Computed values

HSE03 predicts that HfZr2STe5 (Cm) has a density of states within about 0.2 eV of the Fermi level of 0.149 states/eV per atom.
HSE12 predicts that WMo2Co2 (110) (I4mm) (8.8 Å thick film) has a density of states within about 0.2 eV of the Fermi level of 0.339 states/eV per atom, a spin polarisation near the Fermi level of 16.32 % and a largest spin moment on one atom of 1.917 μB.
PBEsol predicts that W2Fe3Si (10-10) (P63/mmc) (12.2 Å thick film) has a density of states within about 0.2 eV of the Fermi level of 1.225 states/eV per atom, a spin polarisation near the Fermi level of -27.48 % and a largest spin moment on one atom of 2.318 μB.
r2SCAN predicts that LaZn3Si (100) (I4mm) (4.2 Å thick film) has a density of states within about 0.2 eV of the Fermi level of 0.585 states/eV per atom.
HSE06 predicts that the (111) surface of Cs2BiF6 (Fm-3m) (5.4 Å film) (remark: doubtful: the average over energy may be far from the value at the Fermi level itself, and can even change the other way) has a density of states within about 0.2 eV of the Fermi level of 0.518 states/eV per atom.
PBEsol gives Au8CuGe2 (010) (C2/m) (16.0 Å thick film) a density of states within about 0.2 eV of the Fermi level of 0.303 states/eV per atom.
HSE06 gives the (010) surface of Pd2B (Pnnm) (5.1 Å film) (remark: doubtful) a density of states within about 0.2 eV of the Fermi level of 0.359 states/eV per atom.
HISS gives ZrTi2C3 (110) (I4/mmm) (4.4 Å thick film) a density of states within about 0.2 eV of the Fermi level of 0.047 states/eV per atom.
r2SCAN gives ZrPtSi (10-10) (P63mc) (7.3 Å thick film) a density of states within about 0.2 eV of the Fermi level of 0.591 states/eV per atom.
HSE06 predicts that Y2ZnGa3 (P3m1) has a density of states within about 0.2 eV of the Fermi level of 0.398 states/eV per atom.
r2SCAN predicts that AlB2-type yttrium diboride (P6/mmm) has a density of states within about 0.2 eV of the Fermi level of 0.287 states/eV per atom and a mean Fermi velocity of 6.484 10⁵ m/s.
PBEsol predicts that Ni3Sb (111) (Pm-3m) (6.4 Å thick film) (remark: doubtful: the average over energy may be far from the value at the Fermi level itself, and can even change the other way) has a density of states within about 0.2 eV of the Fermi level of 0.752 states/eV per atom.
HSE06 predicts that ScAl2 (11-20) (P6/mmm) (8.9 Å thick film) has a density of states within about 0.2 eV of the Fermi level of 0.410 states/eV per atom.
PBEsol gives V5WRu4 (101) (P4/mmm) (11.7 Å thick film) a density of states within about 0.2 eV of the Fermi level of 1.105 states/eV per atom.
LDA gives a (11-20) film of V2AlC (about 7 Å thick (on the ordered crystal's own axes), with Sn for the outermost Al) a density of states within about 0.2 eV of the Fermi level of 0.770 states/eV per atom.
r2SCAN gives TiNbAlN (P-6m2) a density of states within about 0.2 eV of the Fermi level of 0.423 states/eV per atom.
HSE06 gives the (100) surface of TaNb2Mo5 (I4/mmm) (11.2 Å film) a density of states within about 0.2 eV of the Fermi level of 0.602 states/eV per atom.
r2SCAN+rVV10 gives CoAuIn3 (P3m1) a density of states within about 0.2 eV of the Fermi level of 0.301 states/eV per atom.
LDA gives La2PdCuGe2 (11-20) (P-6m2) (6.4 Å thick film) a density of states within about 0.2 eV of the Fermi level of 0.823 states/eV per atom.
vdW-DF3-opt1 predicts that a nanosheet of TaNiTe2 (Pmna) (2-layer) has a density of states within about 0.2 eV of the Fermi level of 0.494 states/eV per atom.
r2SCAN predicts that the (110) surface of Zr4N (Cmce) (11.1 Å film) has a density of states within about 0.2 eV of the Fermi level of 0.881 states/eV per atom.
PBEsol gives SrMoF6 (I4/m) (remark: doubtful: the average over energy may be far from the value at the Fermi level itself, and can even change the other way) a density of states within about 0.2 eV of the Fermi level of 0.961 states/eV per atom.
r2SCAN+D3(BJ)-ATM predicts that CsRu2As2 (I4/mmm) has a density of states within about 0.2 eV of the Fermi level of 0.630 states/eV per atom.
r2SCAN+rVV10 gives TiV6Mn2 (100) (C2/m) (8.8 Å thick film) a density of states within about 0.2 eV of the Fermi level of 1.203 states/eV per atom.
HSE06 gives TaAu5 (10-10) (P-62m) (8.5 Å thick film) a density of states within about 0.2 eV of the Fermi level of 0.503 states/eV per atom.
r2SCAN+D3(BJ) gives CaSc4Ga5 (P4/mmm) a density of states within about 0.2 eV of the Fermi level of 0.443 states/eV per atom.
HSE06 predicts that Pd2Cu2Sn (001) (C2/m) (13.6 Å thick film) has a density of states within about 0.2 eV of the Fermi level of 0.279 states/eV per atom.
LDA gives Mo4Cr3 (100) (I4/mmm) (4.5 Å thick film) (remark: doubtful) a density of states within about 0.2 eV of the Fermi level of 0.978 states/eV per atom.
r2SCAN predicts that Sc5In2Al (100) (I4/mmm) (4.5 Å thick film) has a density of states within about 0.2 eV of the Fermi level of 1.118 states/eV per atom.
r2SCAN+SOC gives La3Al2Sn2 (Immm) a density of states within about 0.2 eV of the Fermi level of 0.872 states/eV per atom.
PBEsol gives the (101) surface of Mg4Pt5Cu (P4/mmm) (11.6 Å film) (remark: doubtful) a density of states within about 0.2 eV of the Fermi level of 0.359 states/eV per atom.
HSE06 gives Ta3Mo4 (R-3m) a density of states within about 0.2 eV of the Fermi level of 0.408 states/eV per atom.